| Compound | Symmetry | Case | Functional | Remark | Result |
|---|---|---|---|---|---|
| K2ThCl6 | P-62m | anion: Cl | r²SCAN+rVV10 | - | ΔE_hydrolysis (to HCl) 0.30 eV per H₂O |
| MgBe4Se4S(11-23) surface | R3m | - | r²SCAN+rVV10 | - | surface energy per unit area 0.78 J m⁻² |
| Na2CuTiO4 | P-1 | - | r²SCANh | - | calculated E_g 2.88 eV |
| BeGe3O7 | Cmcm | - | r²SCAN | - | bulk elastic modulus 146 GPa |
| PoTe | Fm-3m | - | r²SCAN+rVV10 | - | formation energy 0.02 eV per atom |
| Sr4PdPt4Cd | C2/m | - | r²SCAN | - | mass density 9.37 g/cc; cohesive energy of the solid 4.32 eV per atom; electronic density of states at the Fermi level N(E_F) 0.369 per eV per atom |
| Sc7Ni2Ga | Pmmn | - | r²SCAN | - | electron group velocity at the Fermi surface 0.98 10⁵ m/s |
| La4BiPdSe3 | R3m | - | r²SCAN+rVV10 | - | ratio of the second-largest to the largest principal plasma energy 1; solar absorptance of a flat surface 60 %; visible light transmission (VLT) at 10 nm film thickness 57 %; negative of the ratio of the real to the imaginary part of the permittivity at 633 nm 0.00; reflectance (633 nm) 23 %; reflectance difference between polarizations at 633 nm 0 points |
| Sr2PtIn2As3 | P-6m2 | - | r²SCAN | - | cell volume per atom 26.8 Å^3/atom |
| AuPO4(11-1) surface | C2/c | - | r²SCAN | - | surface energy per unit area 0.65 J m⁻² |
| BeZn3Al4Sb4Te4 | R3m | - | HSE | - | calculated E_g 2.06 eV |
| PbGa2Te4(310) surface | I422 | - | r²SCAN+rVV10 | - | surface energy per unit area 0.34 J m⁻² |
| Lu6RhN4 | I4/mmm | - | r²SCAN | - | magnetic moment per atom 0.00 Bohr magnetons per atom |
| OF2 | Imm2 | - | r²SCAN+rVV10 | - | formation energy -0.02 eV per atom |
| GaVO4 | Cmcm | - | r²SCAN | - | bulk elastic modulus 112 GPa |
| CaZn2As2 | P-3m1 | temperature: 600, bands: hse06, carriers: electrons, doping: 19 | strained cells' stresses (r²SCAN) | - | longitudinal modulus used as AMSET input 120 GPa |
| HfO(SeO3) | C2/c | - | r²SCAN+D4 | - | modulus of rigidity 28 GPa; Young's modulus (Y) 65 GPa |
| GaAlF6 | R-3 | - | r²SCAN | without LO-TO splitting | top zone-centre optical mode 681 cm^-1 |
| Lu2Ta3N4 | P63/mmc | compare: mixture | GGA-PBEsol | - | V_PBEsol 12.19 Å^3/atom; E_f (PBEsol) -1.506 eV per atom |
| AlCr(BO3)2 | R-3 | - | r²SCAN+U | - | formation energy -2.80 eV per atom |
| YTh2As2Se | Immm | spin-orbit: if heavy | the Boltzmann equation for a metal (r²SCAN, scaled by Ziman's formula, with PBEsol's spin-orbit correction) | - | phonon-limited resistivity at 77 K from the Ziman formula (r2SCAN, including any spin-orbit correction) 4.62 μΩ·cm |
| Cs4Ge3Si | P-43n | - | r²SCAN | - | modulus of rigidity 6 GPa; Young's modulus (Y) 15 GPa |
| BaSnSeS2 | Pnma | - | DD-RSH-CAM with spin-orbit coupling | - | calculated DD-RSH-CAM direct–fundamental gap difference E_g,dir − E_g 0.45 eV |
| SnGeTe2 | R3m | - | r²SCAN | - | bulk elastic modulus 19 GPa |